According to r2SCAN meta-GGA, Cu2Sr3Si4 (space group C2/m) has a shortest Cu–Si bond length of 2.34 angstrom and a shortest Sr–Si bond length of 3.29 angstrom. According to r2SCAN meta-GGA, RhHf3O (space group Cmcm) has a ratio of absorption cross-section to particle volume for a small sphere suspended in water at wavelengths of 400 to 700 nm of 17 μm²/μm³ and a ratio of absorption cross-section to particle volume for a small sphere suspended in water at wavelengths of 700 to 1350 nm of 5.0 μm²/μm³. At the HSE06 hybrid DFT level, Sr2BiScO6 (space group P21/c) shows a calculated min. direct gap of 3.80 eV, a calculated E_g^SOC of 3.73 eV and a calculated smallest same-k valence-to-conduction gap with SOC of 3.84 eV. At the r2SCAN shifted to the HSE06 gap level, ordered Mg0.5Zn0.5S (space group P3m1) shows a n_∞ of 2.12, a high-frequency dielectric constant ε_∞ of 4.49, a refractive index at a wavelength of 589 nm of 2.19, a long-wavelength refractive-index anisotropy of 0.002, a refractive-index anisotropy at 589 nm of 0.005 and an Abbe's number of 21. At the r2SCAN+rVV10 shifted to the HSE06 gap level, C10H8O4 (space group P-1) shows a threshold energy for direct absorption of 1 per micrometer of 3.53 eV, a calculated absorption onset relative to the band gap of 0.16 eV, a threshold energy for direct absorption of 10 per micrometer of 3.71 eV, a coefficient of direct absorption for 589 nm light of 0.00 per μm and an ideal PCE at 0.5 μm absorber thickness (direct transitions only) of 1.1 %. According to r2SCAN meta-GGA, Au2HgF8 (space group P4/mcc) has a number of electrons in occupied 5d states per Hg atom of 9.9, an occupied Hg 5d band center relative to the valence band maximum of -3.80 eV, a number of electrons in occupied 5d states per Au atom of 8.6, an occupied Au 5d band center relative to the valence band maximum of -2.68 eV, a number of electrons in occupied 2p states per F atom of 5.6 and an occupied F 2p band center relative to the valence band maximum of -2.94 eV. At the r2SCAN+rVV10 level, NpCuCl5 (space group C2/c) shows a valence-band effective DOS at 300 K of 3.3e+20 cm^-3, a separation of the two highest valence bands in the VBM spin channel of 0.00 eV and an E_VBM − E_VBM(opposite spin) of 0.20 eV. At the r2SCAN meta-GGA level, Ta8Cu3S24 (space group Pm) shows a ΔH_f of -0.91 eV atom⁻¹. At the r2SCAN meta-GGA level, AgMnSe2 (space group P-3m1) shows a calculated band-gap energy of 0.00 eV. At the r2SCAN meta-GGA level, Y4BaSi3O13 (space group P63) shows a density ρ of 4.85 g/cm³. At the r2SCAN meta-GGA level, PdVTi (space group P4/nmm) shows an abs(C_Q) for V of 3.18 MHz, a highest zero-field quadrupole resonance frequency of the V nuclei of 0.682 MHz, a zz component of the Pd electric-field-gradient tensor in its principal axis system of -10.5 ×10²¹ V/m², a quadrupole asymmetry parameter for palladium of 0.00, an abs(C_Q) for Pd of 168 MHz and a highest zero-field quadrupole resonance frequency of the Pd nuclei of 50.4 MHz. According to r2SCAN meta-GGA, Ru3TaSc2 (space group Cmmm) has a DOS at the Fermi level (SOC included) of 0.28 per eV per atom and a SOC-corrected cohesive energy of 6.32 eV atom⁻¹. According to r2SCAN+rVV10, orthorhombic SiS2 (space group Ibam) has an n-type DOS effective mass of 1.5 m_e, a 300 K effective density of conduction-band states N_C of 4.5e+19 cm^-3, an energy distance from the lowest conduction band to the next of 0.97 eV, a hole effective mass of 1.8 m_e, a m*_DOS,h of 3.1 m_e and a valence-band effective DOS at 300 K of 1.4e+20 cm^-3. At the r2SCAN meta-GGA level, PtPd3Sr2Si4 (space group P-4m2) shows a product of resistivity and electron mean free path along the least favourable axis of 37.7 ×10⁻¹⁶ Ω m². At the r2SCAN meta-GGA level, TbPrLi2O2Se2 (space group P4mm) shows an n-type DOS effective mass of 1.4 m_e, a 300 K effective density of conduction-band states N_C of 4.2e+19 cm^-3, an energy distance from the lowest conduction band to the next of 0.28 eV, a hole effective mass of 0.79 m_e, a m*_DOS,h of 3.7 m_e and a valence-band effective DOS at 300 K of 1.8e+20 cm^-3. According to r2SCAN meta-GGA, V4MgS8 (space group F-43m) has a mean Bader effective charge Q_B of Mg of 1.67 e, a mean Bader effective charge Q_B of V of 1.57 e and a mean Bader effective charge Q_B of S of -0.99 e. According to r2SCAN+rVV10, C10H4N2S6 (space group P-1) has a band gap pressure coefficient of -64.0 meV/GPa, a calculated hydrostatic deformation potential of the gap (dE_g/dlnV) of 0.83 eV, a calculated dE_g^dir/d ln V of 0.49 eV and a bulk modulus under hydrostatic loading of 12.9 GPa. According to r2SCAN meta-GGA, infinite-layer SrCuO2 (space group P4/mmm) has a bulk modulus B_0 of 124 GPa. According to r2SCAN+rVV10, CrFrTe2 (space group R3m) has a magnetic moment of 0.00 μB per atom. According to r2SCAN meta-GGA, CuNiScY (space group Amm2) has a mean Bader effective charge Q_B of Y of 1.49 e, a mean Bader effective charge Q_B of Sc of 1.46 e, a mean Bader effective charge Q_B of Ni of -1.53 e and a mean Bader effective charge Q_B of Cu of -1.42 e. At the r2SCAN meta-GGA level, Zn2Pd3Mn (space group Cmmm) shows a largest sphere-integrated spin magnetic moment of 4.12 μ_B. According to r2SCAN meta-GGA, AgSmAs2 (space group Pnma) has an elastic modulus c44 of 67.9 GPa, an elastic modulus c55 of 44.1 GPa and an elastic modulus c66 of 44.1 GPa. At the HSE06 hybrid DFT level, PbBa3Cl8 (space group I4/mmm) shows a calculated band-gap energy of 5.49 eV. At the r2SCAN+U level, Mn2FeV3(PO4)6 (space group P1) shows an n-type DOS effective mass of 18 m_e, a 300 K effective density of conduction-band states N_C of 2e+21 cm^-3, an energy offset of the next same-spin conduction band of 0.00 eV, a m*_DOS,h of 16 m_e, a valence-band effective DOS at 300 K of 1.6e+21 cm^-3 and a separation of the two highest valence bands in the VBM spin channel of 0.20 eV. According to r2SCAN+rVV10, C10H8Cl3N3OS (space group P-1) has a bulk modulus B_0 of 13 GPa. According to r2SCAN meta-GGA, V3PdAu (space group I4mm) has a d(log moment)/d(log volume) of 4.33 and a bulk modulus under hydrostatic loading of 154 GPa. At the r2SCAN meta-GGA level, Sc6Si2AsSe3 (space group C2/m) shows a Fermi-level density of states of 0.20 per eV per atom. At the r2SCAN meta-GGA level, Ir5RuV2 (space group Pbam) shows a number of electrons in occupied 3d states per V atom of 3.8, an occupied V 3d band centre relative to E_F of -2.57 eV, a number of electrons in occupied 4d states per Ru atom of 7.2, an occupied Ru 4d band centre relative to E_F of -3.03 eV, a number of electrons in occupied 5d states per Ir atom of 7.8 and an occupied Ir 5d band centre relative to E_F of -3.70 eV. At the r2SCAN meta-GGA level, PdFeCo2Se6 (space group R3) shows a number of electrons in occupied 4p states per Se atom of 4.4 and an occupied Se 4p band centre relative to E_F of -3.80 eV. According to r2SCAN meta-GGA, Mg2Y3C (space group Cmmm) has a bandwidth of hyperbolic dispersion of 0.00 eV and an avg. Im ε_inter for λ from 800 to 2500 nm of 28. According to r2SCAN meta-GGA, Mg2ZrIn5 (space group I4/mmm) has a ratio of absorption cross-section to particle volume for a small sphere suspended in water at wavelengths of 400 to 700 nm of 11 μm²/μm³ and a ratio of absorption cross-section to particle volume for a small sphere suspended in water at wavelengths of 700 to 1350 nm of 3.3 μm²/μm³. At the r2SCAN+rVV10 shifted to the HSE06 gap level, Al2KRbBr8 (space group R-3) shows an ordinary index n_o at 589 nm (E ⊥ c) of 1.74 and a c-axis refractive index at 589 nm of 1.73.